compound	space group	functional	remark	result	observed
tetragonal SrCaPBr	P4/mmm, no. 123	WC	-	modulus of rigidity (Hill average) 28.40 GPa; aggregate Young's modulus Y (VRH) 69.76 GPa; single-crystal elastic constant C11 69.13 GPa; single-crystal elastic constant C12 32.70 GPa; single-crystal elastic constant C13 10.64 GPa; single-crystal elastic constant C33 147.7 GPa	-
AlMn	Pm-3m	SevenNet-l3i5 (machine-learned potential)	doubtful: the cell is unstable against strain in DFT	modulus of rigidity (Hill average) 39.56 GPa; aggregate Young's modulus Y (VRH) 106.2 GPa; single-crystal elastic constant C11 126.4 GPa; single-crystal elastic constant C12 104.3 GPa; single-crystal elastic constant C44 85.82 GPa; isotropic Poisson ratio (VRH) 0.342	-
β-MgPd3	Pm-3m, no. 221	MACE-MPA-0 (machine-learned potential)	-	modulus of rigidity (Hill average) 34.77 GPa; aggregate Young's modulus Y (VRH) 94.11 GPa; single-crystal elastic constant C11 127.5 GPa; single-crystal elastic constant C12 96.74 GPa; single-crystal elastic constant C44 59.52 GPa; isotropic Poisson ratio (VRH) 0.353	-
trigonal ordered Mg0.75Zn0.25Se	P3m1, no. 156	PET-OMAD-S (machine-learned potential)	-	modulus of rigidity (Hill average) 14.50 GPa; aggregate Young's modulus Y (VRH) 39.60 GPa; single-crystal elastic constant C11 68.55 GPa; single-crystal elastic constant C12 40.89 GPa; single-crystal elastic constant C13 35.61 GPa; single-crystal elastic constant C33 81.28 GPa	-
cubic CsLiWO4	F-43m, no. 216	SevenNet-l3i5 (machine-learned potential)	-	modulus of rigidity (Hill average) 11.15 GPa; aggregate Young's modulus Y (VRH) 29.90 GPa; single-crystal elastic constant C11 38.84 GPa; single-crystal elastic constant C12 27.43 GPa; single-crystal elastic constant C44 17.42 GPa; isotropic Poisson ratio (VRH) 0.341	-
GeSbSe	Pnna	PET-OMAD-S+D3(BJ) (machine-learned potential)	-	modulus of rigidity (Hill average) 14.85 GPa; aggregate Young's modulus Y (VRH) 38.68 GPa; isotropic Poisson ratio (VRH) 0.302; polycrystalline longitudinal elastic wave velocity v_l 3.036 km/s; polycrystalline transverse sound velocity 1.616 km/s; Debye temperature Θ_D from the average sound velocity 180.0 K	-
trigonal Al3P2As	P3m1, no. 156	GGA-PBEsol	-	modulus of rigidity (Hill average) 43.63 GPa; aggregate Young's modulus Y (VRH) 111.1 GPa; single-crystal elastic constant C11 148.7 GPa; single-crystal elastic constant C12 52.96 GPa; single-crystal elastic constant C13 43.65 GPa	-
tetragonal Hf2Ti2VN5	I4/mmm, no. 139	MACE-MPA-0 (machine-learned potential)	-	modulus of rigidity (Hill average) 118.5 GPa; aggregate Young's modulus Y (VRH) 306.1 GPa; single-crystal elastic constant C11 434.6 GPa; single-crystal elastic constant C12 193.0 GPa; single-crystal elastic constant C13 144.4 GPa; single-crystal elastic constant C33 383.6 GPa	-
C	Fd-3m	r²SCAN	-	modulus of rigidity (Hill average) 551.6 GPa; aggregate Young's modulus Y (VRH) 1178 GPa; single-crystal elastic constant C11 1118 GPa; single-crystal elastic constant C12 122.4 GPa; single-crystal elastic constant C44 590.6 GPa	shear modulus 535 GPa (diamond, Voigt-Reuss-Hill average), Young's modulus 1140 GPa (diamond), C11 1076 GPa (diamond, single crystal, 293 K, ultrasonic), C12 125 GPa (diamond, 300 K), C44 576.8 GPa (diamond structure)
monoclinic InGa3AlSbAs4	Cm, no. 8	MACE-MPA-0 (machine-learned potential)	-	modulus of rigidity (Hill average) 26.82 GPa; aggregate Young's modulus Y (VRH) 69.33 GPa; isotropic Poisson ratio (VRH) 0.292; Vickers hardness (empirical model) 4.050 GPa; polycrystalline longitudinal elastic wave velocity v_l 4.306 km/s; polycrystalline transverse sound velocity 2.332 km/s	-
orthorhombic Nb2Ta2CN3	Cmmm, no. 65	PET-MAD-S 1.6 (machine-learned potential)	-	modulus of rigidity (Hill average) 130.5 GPa; aggregate Young's modulus Y (VRH) 339.6 GPa; isotropic Poisson ratio (VRH) 0.302; polycrystalline longitudinal elastic wave velocity v_l 6.343 km/s; polycrystalline transverse sound velocity 3.380 km/s; Debye temperature Θ_D from the average sound velocity 506.5 K	-
monoclinic HfPt3Se8	C2/m, no. 12	r²SCAN+rVV10	-	modulus of rigidity (Hill average) 19.39 GPa; aggregate Young's modulus Y (VRH) 49.41 GPa; isotropic Poisson ratio (VRH) 0.274	-
tetragonal HgZnSTe	P-4m2, no. 115	MACE-MPA-0 (machine-learned potential)	-	modulus of rigidity (Hill average) 12.85 GPa; aggregate Young's modulus Y (VRH) 35.11 GPa; single-crystal elastic constant C11 68.01 GPa; single-crystal elastic constant C12 21.43 GPa; single-crystal elastic constant C13 37.75 GPa; single-crystal elastic constant C33 67.77 GPa	-
cubic perovskite CaTiO3	-	GGA-PBEsol	-	modulus of rigidity (Hill average) 110.8 GPa; aggregate Young's modulus Y (VRH) 278.1 GPa; single-crystal elastic constant C11 366.3 GPa; single-crystal elastic constant C12 100.8 GPa; single-crystal elastic constant C44 98.21 GPa	CaTiO3 (perovskite, Pnma): shear modulus 104 GPa (isotropic aggregate)
trigonal Sc2InN3	P-3m1, no. 164	GGA-PBEsol	-	modulus of rigidity (Hill average) 125.2 GPa; aggregate Young's modulus Y (VRH) 311.4 GPa; single-crystal elastic constant C11 402.4 GPa; single-crystal elastic constant C12 112.0 GPa; single-crystal elastic constant C13 101.7 GPa	-
HfCoPtSi2	Cmme	PET-OMat-S (machine-learned potential)	-	modulus of rigidity (Hill average) 79.14 GPa; aggregate Young's modulus Y (VRH) 207.5 GPa; isotropic Poisson ratio (VRH) 0.311; polycrystalline longitudinal elastic wave velocity v_l 5.102 km/s; polycrystalline transverse sound velocity 2.671 km/s; Debye temperature Θ_D from the average sound velocity 363.7 K	-
orthorhombic BaGe6N8	Imm2, no. 44	PET-MAD-S 1.6 (machine-learned potential)	-	modulus of rigidity (Hill average) 75.50 GPa; aggregate Young's modulus Y (VRH) 187.9 GPa; isotropic Poisson ratio (VRH) 0.245; polycrystalline longitudinal elastic wave velocity v_l 6.379 km/s; polycrystalline transverse sound velocity 3.709 km/s; Debye temperature Θ_D from the average sound velocity 510.6 K	-
tetragonal ordered Mg2Sn0.5Ge0.5	P4/mmm, no. 123	SevenNet-l3i5 (machine-learned potential)	-	modulus of rigidity (Hill average) 15.56 GPa; aggregate Young's modulus Y (VRH) 41.91 GPa; single-crystal elastic constant C11 66.71 GPa; single-crystal elastic constant C12 32.95 GPa; single-crystal elastic constant C13 37.14 GPa; single-crystal elastic constant C33 63.17 GPa	-
WMo3Te8	P-6m2	optB88-vdW	-	modulus of rigidity (Hill average) 24.33 GPa; aggregate Young's modulus Y (VRH) 59.88 GPa; single-crystal elastic constant C11 117.5 GPa; single-crystal elastic constant C12 33.42 GPa; single-crystal elastic constant C13 11.08 GPa	-
Rb2AuCuO2	C2/m	GGA-PBEsol	-	modulus of rigidity (Hill average) 7.53 GPa; aggregate Young's modulus Y (VRH) 20.16 GPa; isotropic Poisson ratio (VRH) 0.339; polycrystalline longitudinal elastic wave velocity v_l 2.460 km/s; polycrystalline transverse sound velocity 1.215 km/s	-
tetragonal NaAuO	P4/mmm, no. 123	SevenNet-l3i5 (machine-learned potential)	-	modulus of rigidity (Hill average) 26.62 GPa; aggregate Young's modulus Y (VRH) 68.38 GPa; single-crystal elastic constant C11 52.53 GPa; single-crystal elastic constant C12 28.81 GPa; single-crystal elastic constant C13 27.09 GPa; single-crystal elastic constant C33 320.0 GPa	-
tetragonal ordered InSb0.6As0.4	I-4m2, no. 119	PET-OMat-S (machine-learned potential)	-	modulus of rigidity (Hill average) 20.38 GPa; aggregate Young's modulus Y (VRH) 52.57 GPa; single-crystal elastic constant C11 74.39 GPa; single-crystal elastic constant C12 18.94 GPa; single-crystal elastic constant C13 32.36 GPa; single-crystal elastic constant C33 58.96 GPa	-
monoclinic Sr4ScNbO8	C2/m, no. 12	SevenNet-l3i5 (machine-learned potential)	-	modulus of rigidity (Hill average) 63.70 GPa; aggregate Young's modulus Y (VRH) 161.3 GPa	-
trigonal Pb3SSe2	P-3m1, no. 164	GGA-PBEsol	-	modulus of rigidity (Hill average) 31.10 GPa; aggregate Young's modulus Y (VRH) 78.70 GPa; single-crystal elastic constant C11 95.46 GPa; single-crystal elastic constant C12 28.82 GPa; single-crystal elastic constant C13 43.59 GPa	-